Relaxed structures from a DFT study of Cu on Zn's site at the S core of the 30° Shockley partial in ZnS (F-43m)

They can include metastable forms and reference structures, such as a clean host or a free molecule. Learned potentials proposed many of the starting structures, and made any amorphous part.

The defect in the dipole's cell (CuS288Zn287, charge -1), relaxed in r2SCAN:
576
Lattice="20.4859 -18.6917 0.9476 19.2474 18.6917 -1.1336 0 0 15.2456" pbc="T T T"
Zn 12.666 9.673 -0.457
Zn 25.904 9.771 -0.534
S 12.69 12.037 -0.459
S 25.896 12.072 -0.498
S 14.913 5.806 -0.395
S 21.559 5.833 -0.362
Zn 17.107 6.579 -0.36
Zn 23.735 6.641 -0.424
S 17.102 8.923 -0.397
S 23.716 8.956 -0.445
Zn 19.303 9.711 -0.395
S 19.315 12.045 -0.378
Zn 14.91 12.796 -0.39
Zn 21.523 12.849 -0.41
Zn 21.614 3.508 -0.275
S 21.55 15.174 -0.345
Zn 17.18 15.936 -0.307
S 24.026 -0.406 -0.072
Zn 19.604 0.386 -0.088
Zn 26.151 0.438 -0.103
Zn 12.982 0.336 -0.026
S 22.005 -3.504 0.093
Zn 17.547 -2.724 0.087
Zn 24.197 -2.746 0.118
S 15.381 -3.511 0.153
S 28.748 -3.447 0.222
S 13.258 -6.642 0.334
Zn 28.735 -5.838 0.313
Zn 11.029 -2.728 0.381
Zn 8.855 -5.829 0.538
Zn 30.988 -2.783 0.539
S 8.837 -3.545 0.613
S 35.438 -3.546 0.624
Zn 4.524 -2.701 0.727
S 31.176 -0.403 0.804
S 37.763 -0.413 0.752
Zn 35.602 0.384 0.799
S 4.561 -0.375 0.851
Zn 9.066 0.303 0.868
Zn 2.414 0.409 0.916
S 35.744 2.713 0.981
Zn 4.844 3.505 1.104
Zn 31.469 3.603 1.11
S 9.317 2.671 1.237
S 31.447 5.894 1.177
Zn 29.251 0.625 1.316
S 29.254 2.869 1.346
Zn 7.123 6.586 1.278
S 11.56 5.756 1.421
Zn 27.022 6.689 1.351
S 27.013 8.986 1.361
Zn 24.815 12.874 1.419
Zn 11.556 3.353 1.465
S 24.856 5.854 1.478
Zn 13.759 6.536 1.498
Zn 20.431 6.608 1.541
S 13.775 8.902 1.456
S 20.414 8.938 1.51
Zn 15.981 9.677 1.505
Zn 22.608 9.741 1.466
S 16.005 12.026 1.516
S 22.61 12.06 1.489
Zn 18.217 12.815 1.53
S 16.122 2.709 1.613
S 22.739 2.715 1.639
Zn 18.299 3.486 1.638
Zn 24.886 3.543 1.557
S 18.244 5.822 1.552
S 18.255 15.153 1.593
Zn 20.476 15.96 1.569
S 20.734 -0.401 1.832
S 27.324 -0.389 1.832
Zn 16.31 0.375 1.822
Zn 22.893 0.392 1.816
S 14.172 -0.41 1.884
S 23.08 -15.944 2.032
S 18.683 -3.505 2.001
S 25.356 -3.494 2.043
Zn 20.863 -2.733 1.985
Zn 18.712 -15.173 2.059
S 18.763 -12.841 2.127
S 25.374 -12.831 2.132
Zn 20.977 -12.057 2.105
S 20.986 -9.718 2.123
Zn 23.196 -8.952 2.135
S 16.551 -6.614 2.139
S 23.184 -6.605 2.095
Zn 25.39 -5.853 2.137
Zn 18.737 -5.832 2.087
Zn 27.562 -2.76 2.091
Zn 14.251 -2.724 2.06
Zn 14.411 -12.033 2.206
S 14.388 -9.727 2.24
S 27.62 -9.735 2.208
Zn 16.582 -8.932 2.161
S 29.847 -6.614 2.236
S 12.126 -3.591 2.244
Zn 29.837 -8.994 2.291
Zn 12.155 -5.87 2.258
Zn 9.971 -8.935 2.381
S 9.955 -6.643 2.423
Zn 32.072 -5.892 2.39
S 32.108 -3.524 2.448
Zn 34.351 -2.776 2.532
Zn 7.801 -2.689 2.539
S 5.578 -3.51 2.622
S 7.838 -0.391 2.717
S 34.477 -0.426 2.694
Zn 32.351 0.426 2.733
Zn 38.87 0.393 2.67
S 1.297 -0.394 2.809
Zn 5.709 0.386 2.76
Zn 34.697 3.527 2.896
S 5.931 2.735 3.013
S 32.48 2.734 3
Zn 8.21 3.411 3.138
Zn 30.351 6.679 3.098
S 8.221 5.796 3.187
S 28.144 5.921 3.246
Zn 28.118 3.638 3.265
Zn 10.445 6.527 3.312
S 10.453 8.911 3.261
Zn 25.902 9.763 3.277
S 25.893 12.064 3.313
S 12.763 2.667 3.417
S 14.909 5.801 3.416
S 21.557 5.831 3.449
Zn 23.734 6.637 3.386
S 17.099 8.919 3.414
S 23.713 8.951 3.366
Zn 12.664 9.667 3.354
Zn 19.299 9.707 3.416
S 12.688 12.032 3.352
S 19.311 12.041 3.433
Zn 14.907 12.792 3.422
Zn 21.519 12.844 3.402
S 26.009 2.742 3.468
Zn 14.945 3.448 3.495
Zn 21.613 3.506 3.536
Zn 17.104 6.576 3.451
S 21.543 15.169 3.464
Zn 17.178 15.934 3.505
S 19.445 2.714 3.556
S 10.931 -0.548 3.739
S 17.45 -0.4 3.742
S 24.025 -0.406 3.739
Zn 19.608 0.386 3.724
Zn 26.151 0.438 3.708
Zn 12.98 0.326 3.779
Zn 22.005 -15.172 3.943
S 22.004 -3.503 3.904
Zn 17.553 -2.725 3.901
Zn 24.195 -2.746 3.929
S 19.777 -15.963 3.959
S 22.063 -12.83 4.01
Zn 17.683 -12.05 4.039
Zn 24.289 -12.071 4.04
S 24.303 -9.716 4.046
Zn 19.88 -8.942 4.028
S 19.858 -6.609 3.996
Zn 15.434 -5.828 4.05
Zn 22.054 -5.843 3.993
S 15.389 -3.516 3.971
S 28.747 -3.45 4.034
S 15.477 -12.846 4.103
S 17.679 -9.724 4.063
Zn 26.523 -8.973 4.11
S 26.523 -6.603 4.055
Zn 28.734 -5.842 4.125
Zn 13.286 -8.949 4.159
S 13.261 -6.651 4.162
Zn 11.021 -2.742 4.179
S 11.08 -9.716 4.275
Zn 8.855 -5.848 4.345
S 8.836 -3.567 4.417
S 35.436 -3.549 4.435
Zn 30.987 -2.785 4.351
Zn 4.517 -2.709 4.541
S 4.56 -0.384 4.646
S 31.175 -0.404 4.616
S 37.76 -0.415 4.567
Zn 35.6 0.382 4.612
Zn 2.416 0.406 4.721
Zn 9.087 0.268 4.771
S 35.742 2.712 4.792
Zn 4.86 3.49 4.931
Zn 31.469 3.603 4.923
S 31.447 5.894 4.99
Zn 29.252 0.625 5.128
S 9.334 2.65 5.055
Zn 7.141 6.545 5.106
S 29.254 2.869 5.159
S 11.562 5.753 5.235
Zn 27.023 6.689 5.163
S 27.013 8.986 5.173
Zn 24.808 12.862 5.232
Zn 11.569 3.351 5.29
S 24.856 5.854 5.289
Zn 13.76 6.536 5.312
S 13.775 8.901 5.268
S 20.412 8.935 5.321
Zn 15.981 9.677 5.317
Zn 22.606 9.735 5.278
S 16.005 12.026 5.328
S 22.603 12.053 5.3
Zn 18.217 12.814 5.342
S 16.123 2.708 5.423
Zn 18.3 3.485 5.448
Zn 24.886 3.543 5.368
S 18.244 5.821 5.363
Zn 20.431 6.606 5.352
S 18.256 15.153 5.404
Zn 20.477 15.959 5.381
S 22.739 2.716 5.45
S 20.736 -0.401 5.645
S 27.324 -0.389 5.643
Zn 16.312 0.376 5.632
Zn 22.895 0.393 5.628
S 14.172 -0.412 5.689
S 23.088 -15.947 5.844
S 18.686 -3.505 5.815
Zn 20.865 -2.732 5.798
Zn 18.709 -15.174 5.871
S 18.761 -12.842 5.939
S 25.381 -12.844 5.945
Zn 20.974 -12.056 5.917
S 20.984 -9.717 5.933
Zn 23.193 -8.95 5.945
S 23.183 -6.603 5.905
Zn 25.388 -5.851 5.946
Zn 18.738 -5.832 5.9
S 25.355 -3.493 5.854
Zn 27.562 -2.76 5.902
Zn 14.252 -2.726 5.871
Zn 14.411 -12.035 6.02
S 27.624 -9.763 6.021
Zn 16.582 -8.933 5.975
S 16.552 -6.615 5.955
S 29.846 -6.62 6.047
S 14.389 -9.729 6.058
Zn 29.834 -9.001 6.102
Zn 12.149 -5.86 6.075
S 12.119 -3.576 6.056
Zn 9.971 -8.932 6.195
S 9.952 -6.639 6.24
Zn 32.07 -5.895 6.2
S 32.107 -3.527 6.259
Zn 34.35 -2.778 6.344
Zn 7.772 -2.684 6.326
S 5.561 -3.528 6.432
S 7.837 -0.437 6.527
S 34.477 -0.427 6.506
Zn 32.35 0.425 6.545
Zn 38.876 0.392 6.481
S 1.305 -0.394 6.619
Zn 5.748 0.355 6.55
Zn 34.697 3.525 6.708
S 5.95 2.713 6.832
S 32.48 2.734 6.812
Zn 30.351 6.684 6.911
Zn 8.25 3.301 7.004
S 8.235 5.738 7.012
Zn 28.118 3.64 7.077
S 28.145 5.923 7.058
Zn 10.438 6.523 7.124
S 10.452 8.908 7.071
Zn 25.904 9.767 7.09
S 25.896 12.067 7.126
S 12.772 2.669 7.236
S 14.915 5.805 7.228
Zn 23.735 6.639 7.198
S 17.102 8.922 7.225
S 23.715 8.953 7.178
Zn 12.663 9.667 7.165
Zn 19.302 9.71 7.228
S 12.688 12.032 7.163
S 19.313 12.043 7.244
Zn 14.908 12.793 7.233
Zn 21.521 12.847 7.214
S 26.01 2.743 7.28
Zn 14.949 3.451 7.308
Zn 21.614 3.507 7.347
S 21.558 5.832 7.26
Zn 17.109 6.579 7.262
S 21.546 15.172 7.277
Zn 17.181 15.934 7.317
S 19.446 2.715 7.368
Zn 19.608 0.387 7.536
Zn 26.152 0.439 7.52
S 10.889 -0.49 7.557
S 17.45 -0.398 7.552
S 24.026 -0.405 7.551
Zn 12.978 0.307 7.579
S 22.005 -3.503 7.717
Zn 17.551 -2.724 7.713
Zn 24.196 -2.745 7.74
S 19.779 -15.964 7.769
Zn 22.006 -15.174 7.751
S 22.061 -12.831 7.818
Zn 24.286 -12.068 7.843
Zn 19.881 -8.942 7.84
S 19.86 -6.609 7.809
Zn 22.055 -5.842 7.804
S 15.386 -3.512 7.784
S 28.747 -3.45 7.844
S 15.478 -12.848 7.916
Zn 17.683 -12.05 7.852
S 17.681 -9.725 7.876
S 24.302 -9.714 7.852
Zn 26.521 -8.969 7.909
S 26.523 -6.601 7.861
Zn 15.433 -5.825 7.863
Zn 28.735 -5.842 7.934
Zn 13.284 -8.94 7.973
S 13.258 -6.64 7.977
Zn 11.008 -2.703 7.97
S 11.08 -9.711 8.089
Zn 8.854 -5.825 8.162
S 8.827 -3.546 8.224
S 35.438 -3.548 8.247
Zn 30.987 -2.784 8.162
Zn 4.521 -2.703 8.353
S 31.175 -0.404 8.428
S 37.765 -0.414 8.378
Zn 35.603 0.382 8.423
S 4.578 -0.378 8.456
Zn 2.431 0.405 8.529
S 35.744 2.711 8.603
Zn 4.857 3.5 8.724
Zn 31.469 3.604 8.734
S 31.448 5.896 8.801
Zn 29.252 0.626 8.94
Zn 7.135 6.571 8.883
S 9.406 2.641 8.956
S 29.255 2.87 8.97
S 11.579 5.793 9.049
Zn 27.024 6.694 8.976
S 27.015 8.991 8.986
Zn 24.813 12.871 9.043
Zn 11.602 3.413 9.111
S 24.857 5.856 9.101
Zn 13.778 6.555 9.123
S 13.783 8.916 9.079
S 20.415 8.939 9.132
Zn 15.988 9.686 9.128
Zn 22.609 9.74 9.089
S 16.009 12.033 9.139
S 22.608 12.059 9.112
S 16.127 2.714 9.237
Zn 24.887 3.545 9.18
S 18.248 5.825 9.175
Zn 20.434 6.61 9.164
Zn 18.222 12.819 9.154
S 18.261 15.157 9.216
Zn 20.482 15.964 9.193
S 22.74 2.717 9.262
Zn 18.304 3.489 9.26
Zn 9.769 0.261 9.377
Zn 16.314 0.382 9.442
Zn 22.894 0.394 9.44
S 14.175 -0.405 9.496
S 20.735 -0.399 9.457
S 27.324 -0.388 9.454
S 18.686 -3.504 9.626
Zn 20.865 -2.731 9.61
S 23.089 -15.946 9.651
Zn 18.712 -15.174 9.681
S 18.763 -12.842 9.75
S 25.379 -12.834 9.746
Zn 20.976 -12.056 9.727
S 20.986 -9.717 9.744
S 23.184 -6.603 9.716
Zn 18.74 -5.831 9.712
S 25.356 -3.493 9.665
Zn 27.563 -2.759 9.713
Zn 14.246 -2.718 9.685
Zn 14.411 -12.033 9.831
S 27.623 -9.745 9.82
Zn 23.195 -8.951 9.754
Zn 16.584 -8.931 9.786
S 16.554 -6.614 9.765
Zn 25.39 -5.852 9.755
S 14.39 -9.727 9.867
Zn 29.836 -8.995 9.911
S 29.847 -6.615 9.857
Zn 12.143 -5.832 9.886
S 12.103 -3.545 9.859
Zn 9.971 -8.921 10.008
Zn 32.072 -5.892 10.012
S 9.952 -6.627 10.053
S 32.109 -3.524 10.07
S 5.567 -3.516 10.245
Zn 34.352 -2.776 10.155
Zn 7.779 -2.68 10.152
S 34.478 -0.426 10.317
Zn 38.883 0.392 10.291
S 1.313 -0.39 10.43
S 7.811 -0.419 10.406
Zn 5.731 0.422 10.354
Zn 32.351 0.426 10.356
Zn 34.698 3.525 10.519
S 32.482 2.734 10.622
S 5.953 2.759 10.63
Zn 30.351 6.685 10.721
Zn 8.246 3.435 10.801
S 8.224 5.826 10.806
Zn 28.118 3.642 10.888
S 28.145 5.925 10.87
Zn 10.447 6.544 10.942
S 10.457 8.927 10.884
Zn 25.907 9.776 10.902
S 25.901 12.077 10.938
S 14.922 5.817 11.042
Zn 23.737 6.643 11.01
S 17.107 8.928 11.037
S 23.718 8.958 10.989
Zn 12.668 9.676 10.978
Zn 19.307 9.715 11.04
S 12.691 12.04 10.975
Zn 14.911 12.797 11.045
Zn 21.526 12.854 11.026
S 12.786 2.696 11.053
S 26.01 2.744 11.091
Zn 14.963 3.465 11.126
S 21.56 5.835 11.072
Zn 17.115 6.586 11.075
S 19.318 12.048 11.056
S 21.555 15.179 11.089
Zn 17.182 15.936 11.128
S 19.447 2.717 11.18
Zn 21.615 3.509 11.159
Zn 19.607 0.389 11.348
Zn 26.152 0.439 11.331
S 10.884 -0.407 11.419
S 17.448 -0.396 11.364
S 24.026 -0.405 11.362
Zn 12.995 0.346 11.383
S 22.006 -3.503 11.528
Zn 17.55 -2.722 11.523
S 19.78 -15.963 11.58
Zn 22.008 -15.173 11.559
S 22.065 -12.83 11.629
S 19.861 -6.609 11.62
Zn 22.057 -5.842 11.616
S 15.384 -3.51 11.592
Zn 24.197 -2.745 11.552
S 15.479 -12.848 11.726
Zn 17.685 -12.05 11.662
Zn 24.291 -12.067 11.652
S 17.682 -9.725 11.687
S 24.304 -9.713 11.663
Zn 26.523 -8.967 11.717
Zn 19.883 -8.942 11.651
S 26.524 -6.598 11.672
Zn 15.433 -5.823 11.672
Zn 28.736 -5.839 11.745
S 28.748 -3.448 11.656
Zn 13.285 -8.937 11.779
S 13.259 -6.638 11.776
Zn 10.989 -2.65 11.771
S 11.081 -9.71 11.898
Zn 8.86 -5.81 11.976
S 8.831 -3.527 12.049
Zn 30.988 -2.783 11.973
S 35.44 -3.545 12.058
Zn 4.53 -2.688 12.165
S 31.175 -0.403 12.238
S 37.766 -0.412 12.188
Zn 35.604 0.383 12.233
S 4.589 -0.362 12.27
Zn 2.437 0.407 12.344
Cu 8.942 0.434 12.361
S 35.745 2.712 12.414
Zn 4.854 3.503 12.534
Zn 31.47 3.604 12.544
S 31.448 5.895 12.611
S 9.318 2.683 12.703
Zn 7.128 6.59 12.702
Zn 29.252 0.626 12.75
S 29.255 2.87 12.781
Zn 27.024 6.694 12.786
S 27.015 8.992 12.796
Zn 11.53 3.358 12.905
S 11.568 5.771 12.859
S 24.857 5.857 12.913
Zn 13.763 6.546 12.934
S 13.78 8.911 12.891
S 20.417 8.941 12.944
Zn 15.986 9.683 12.94
Zn 22.611 9.745 12.9
S 22.613 12.065 12.924
Zn 24.817 12.886 12.852
Zn 24.887 3.545 12.991
S 18.249 5.825 12.988
Zn 20.435 6.612 12.976
S 16.009 12.032 12.951
Zn 18.221 12.819 12.965
S 18.26 15.157 13.028
Zn 20.482 15.964 13.004
S 16.129 2.713 13.051
S 22.74 2.717 13.074
Zn 18.305 3.489 13.074
S 14.161 -0.401 13.307
S 20.735 -0.4 13.268
S 27.324 -0.388 13.266
Zn 16.303 0.377 13.252
Zn 22.894 0.393 13.251
S 18.685 -3.504 13.436
Zn 20.865 -2.732 13.421
S 23.087 -15.943 13.462
Zn 18.712 -15.174 13.492
Zn 20.978 -12.056 13.538
S 23.185 -6.603 13.528
Zn 18.739 -5.831 13.522
S 25.356 -3.493 13.476
Zn 27.563 -2.759 13.524
Zn 14.238 -2.717 13.49
S 18.764 -12.842 13.561
S 25.378 -12.829 13.561
Zn 14.412 -12.033 13.641
S 20.987 -9.717 13.556
S 27.621 -9.729 13.637
Zn 23.197 -8.951 13.566
Zn 16.584 -8.931 13.596
S 16.553 -6.614 13.575
Zn 25.39 -5.852 13.567
S 12.099 -3.548 13.646
S 14.39 -9.727 13.674
Zn 29.837 -8.988 13.724
S 29.848 -6.609 13.67
Zn 12.146 -5.831 13.683
Zn 9.972 -8.922 13.817
Zn 32.073 -5.889 13.824
S 9.954 -6.629 13.861
S 32.109 -3.522 13.882
Zn 34.352 -2.775 13.966
Zn 7.805 -2.636 13.981
S 5.585 -3.5 14.056
S 34.478 -0.425 14.127
Zn 38.88 0.393 14.102
S 1.311 -0.39 14.24
S 7.83 -0.365 14.171
Zn 5.72 0.393 14.204
Zn 32.351 0.426 14.167
Zn 34.699 3.526 14.33
S 5.928 2.75 14.449
S 32.482 2.735 14.434
Zn 30.351 6.681 14.531
Zn 8.209 3.446 14.555
S 8.216 5.829 14.624
Zn 28.118 3.64 14.699
S 28.145 5.923 14.68
Zn 10.444 6.538 14.743
S 10.455 8.922 14.695
S 12.765 2.673 14.85
S 26.009 2.743 14.902
Zn 14.944 3.453 14.931
S 19.446 2.715 14.993
S 10.942 -0.545 15.165
S 17.445 -0.398 15.173
S 19.779 -15.962 15.392
Zn 22.007 -15.172 15.37
S 22.064 -12.829 15.442
S 19.86 -6.61 15.431
Zn 22.057 -5.844 15.427
S 15.479 -12.847 15.537
Zn 17.685 -12.05 15.473
Zn 24.289 -12.067 15.466
S 17.682 -9.724 15.497
S 24.303 -9.712 15.478
Zn 26.521 -8.962 15.536
Zn 19.883 -8.943 15.462
S 26.523 -6.595 15.487
Zn 15.431 -5.824 15.481
Zn 13.285 -8.941 15.587
S 11.082 -9.714 15.706
